| Compound | Space group | System | Method | Remark | Result |
|---|---|---|---|---|---|
| interstitial H near the interface of pseudomorphic Ge on Si(001) | - | 6.8 Å into the Si from interface 1, bonded to 2 Si at charge +1, bonded to 1 Si at charge -1, Fermi level at the VBM of Ge, against H2 molecules | HISS | one site in one model; not checked against measurements | formation energy (q = +1) 1.71 eV; formation energy (q = 0) 1.88 eV; formation energy (q = -1) 1.77 eV |
| hydroxylated α-Al2O3(0001), with 15.3 bridging OH per nm² | - | band of the skeletal bend at CH bonded to two C and Ru (2 modes per cell) at the reacting site after the step Ru(chd)(CO)3 → Ru(chd)(CO)2* + CO (chd = 1,3-cyclohexadiene), 1.4 nm² cell | r²SCAN+rVV10 | the product may have lower forms | assigned motion's contribution to the vibrational band 47 % |
| amorphous phase of InGaZnO4 (3 K/ps quench) | - | Zn atom (bonded to 4 O; 2.49 Å from the defect) at an O vacancy holding two H (charge +2; as one H on metal and a hydroxyl; the missing O was bonded to 2 In and 2 Zn; nearest metals In at 2.1 Å, In at 2.1 Å, Zn at 2.2 Å, Zn at 2.5 Å and Ga at 3.4 Å) | HSE06 on r²SCAN geometries | such values missed their lab check; a learned potential made the glass | ⁶⁷Zn quadrupole coupling constant (C_Q) 48.6 MHz |
| tetragonal rutile SnO2 | - | Mn substituting for Sn, charge 0, spin 3/2, about D2h symmetry, nucleus: O with 3 Sn at 2.05 to 2.07 Å, 3.8 Å from the atom with the most spin, mean of 4 alike | r²SCAN on HSE06 geometries | in a test radical the isotropic part was over 25% off the all-electron value | ¹⁷O isotropic hyperfine coupling constant -1.49 MHz; anisotropic part b of the ¹⁷O hyperfine interaction (A∥ = a_iso + 2b) -0.31 MHz |
| Ge(111) surface with each topmost Ge atom bonded to one F atom | - | etch step (*Ge)GeF3 + H2O(g) → *GeH + GeF3(OH)(g) (H2O breaking the last Ge-Ge back bond; once the site has reacted with 2 F2), 1.25 nm² supercell | RPBE//r²SCAN+rVV10 | r2SCAN+rVV10 missed its lab check on barriers; a higher saddle may lie on the way; an adsorbed atom starts beneath the surface; other bonds change too | E_a (from the adsorbed state) 0.49 eV; ΔE_TS vs. isolated reactants 0.45 eV; effective activation energy E_a,eff (largest rise from any state to any subsequent state, desorption included) 0.49 eV |
| LuPdGe | Imm2 | r2SCAN-relaxed structure, a < c < b | HSE06 + Boltzmann transport with a constant mean free path | not checked against measurements | transverse Lorentz-force magnetoresistance Δρ/ρ (mean over three axes, B × MFP = 100 T nm) 3.7 %; transverse Lorentz-force magnetoresistance Δρ/ρ (mean over three axes, B × MFP = 1000 T nm) 100 %; orbital Δρ/ρ (B ∥ I, three-axis average, Bℓ = 100 T nm) 1.4 %; orbital Δρ/ρ (B ∥ I, three-axis average, Bℓ = 1000 T nm) 24 % |
| otherwise clean InP(111)A-2×2 | - | reaction C2H5* + H* → C2H6(g) (recombinative desorption) at two bonded surface atoms (In-C2H5 and P-H), 1.80 nm² cell | r²SCAN+rVV10 | this method missed its lab check on barriers; a higher saddle may lie on the way | activation energy 1.61 eV; backward barrier from the adsorbed products 2.15 eV |
| Si dangling bond backed by Si_2O, with added SH, in the interface region of HfO2 on a Si(001) substrate | - | interface 2 (lower Si(001) face in contact with HfO2), 0.6 Å into the Si | HSE | one site in one model; the passivant also bonds to other atoms | net spin moment of the cell at charge 0 0.00 μB |